Calculated properties

formula & case & theory & remark & result \\
\hline
dissociation of adsorbed SiF2CH3 into adsorbed SiFCH3 and F on Mo(110) & - & r2SCAN+rVV10//rev-vdW-DF2 & the same calculation in rev-vdW-DF2 missed its lab check & forward barrier Ea,fwd, referenced to the adsorbed reactant 0.57 eV \\
reaction TiCl4(g) + 7/2 [AlH(CH3)2]2(g) → TiAl2(s) + 4 Al(CH3)2Cl(g) + AlH2(CH3)(g) + 5 CH4(g) & - & r2SCAN+rVV10//rev-vdW-DF2 & this method missed its lab check, putting depositions too far uphill & reaction energy without zero-point or thermal corrections -1.35 eV; reaction free energy at 200 °C with each gas at 1 bar -4.69 eV; reaction free energy at 300 °C with each gas at 1 bar -5.40 eV; reaction free energy at 400 °C with each gas at 1 bar -6.10 eV \\
a-In–Ga–Zn–O with cation ratio In:Ga:Zn = 1:3:6 & O atom (bonded to 2 In and 2 Zn; 2.83 Å from the defect) at an O vacancy (charge +2; the missing O was bonded to 4 Zn; nearest metals Zn at 2.2 Å, Zn at 2.3 Å, Zn at 2.5 Å, Zn at 2.6 Å and Zn at 2.7 Å) & LAK on r2SCAN geometries & such values missed their lab check; a learned potential made the glass & ¹⁷O quadrupole coupling constant (C_Q) 2.37 MHz \\
bare (-111) surface of monoclinic HfO2 & F atom (in F5Mo; bonded to Mo, and to Hf of the surface; one of 2 alike) of reacted MoF6 (split into F5Mo (on Hf and O) and F (on Hf)), coverage 0.76 per nm² & r2SCAN ΔSCF on r2SCAN+rVV10 geometries & not checked against measurements; other products may be lower & ΔBE(F 1s) vs. F bonded to Mo in MoF6(g) -2.48 eV; initial-state contribution to the F 1s core-level shift relative to F bonded to Mo in gas-phase MoF6 -1.36 eV; screening contribution to the F 1s binding energy shift with respect to F bound to Mo in gaseous MoF6 -1.12 eV \\
a 5-atom Ag cluster on bare MgO(100) & unreacted with the surface & rev-vdW-DF2 & the same calculation in r2SCAN+rVV10 missed its lab check & energy of the heaped or upright form less the flat-lying form 0.02 eV \\
Si(100)-2×1 with the dangling bond of every dimer atom saturated by one F & etch step (*Si)2(*SiF)SiF + HF(g) → (*Si)2SiF2 + *SiHF (HF breaking the Si-Si dimer bond; doped with P; P in place of a subsurface Si, two bonds from the site), 1.18 nm² cell & HSE06-D3(BJ)//r2SCAN+rVV10 & not checked against measurements; a state is metallic, and so sensitive to the k-mesh; for very heavy doping, and the dopant's effect is uncertain by about 0.1 eV; its electronic state is in doubt & E(product) − E(separated reactants) -1.26 eV \\
reaction WO2Br2(g) → WOBr2(g) + O(g) & - & B2GP-PLYP-D3(BJ)//ωB97X-D3(BJ) & not checked against measurements; a ground state's spin is unsure & bond cleavage energy at 0 K 7.31 eV \\
amorphous InGaZnO4 generated with a cooling rate of 3 K/ps & O atom (bonded to 1 In, 1 Ga and 2 Zn; 3.11 Å from the defect) at interstitial H (charge -1; as a hydroxyl; nearest metals Ga at 2.4 Å, In at 2.6 Å, Ga at 2.7 Å, Ga at 2.9 Å and Zn at 3.1 Å) & DFT-r2SCAN & not checked against measurements; a learned potential made the glass; metals trap two of the electrons, and in HSE06 such forms are almost never as stable as charge +1; without the cell's charged background, about 0.2 eV higher per unit of positive charge; with the core hole its sign may differ & initial-state O 1s binding energy relative to the average for oxygen in the defect-free film 0.42 eV; initial-state O 1s core-level shift (CLS) from the same atom's binding energy in the pristine structure 0.12 eV \\
SiCl3I* dissociation into SiCl3* and I* on the Si-terminated C49-TiSi2(021) surface (a < c < b) & - & rev-vdW-DF2 & - & Si-I bond length in the transition state (breaking bond) 2.78 angstrom; rigid-slab imaginary frequency at the first-order saddle point, given as a positive number 57 cm⁻¹; net Bader charge on the adsorbate in the activated complex -0.36 e; E_ZPE(TS) − E_ZPE(IS) -0.03 eV \\
Si2H6 adsorbed on I-precovered (6.5 nm⁻²) Si-terminated TaSi2(10-12) & 1.53 nm² cell & rev-vdW-DF2 & the surface itself rearranges; an adsorbed state may be short-lived; the search may have missed a lower arrangement of the layer & net adsorbate charge (Bader partitioning of the electron density) -0.02 e; ΔΦ_ads -0.04 eV; maximum harmonic vibrational wavenumber of the adsorbate 2167 cm⁻¹ \\
zinc blende Al0.67Sc0.33N with In on 16.7% of the cation sites & stress-free, one quasi-random Al24Sc16In8N48 cell & r2SCAN+rVV10 & - & volume/cation 24.81 Å3 \\
unsupported (111) nanosheet comprising 5 cationic layers of orthorhombic Pca21-ZrO2 & polar axis c, with 4 HF taken up on each face per 46 Å² cell & LDA on r2SCAN+rVV10 geometries & not checked against measurements & parent bulk phase energy with the monoclinic (P21/c) bulk set to zero 40.1 meV per cation \\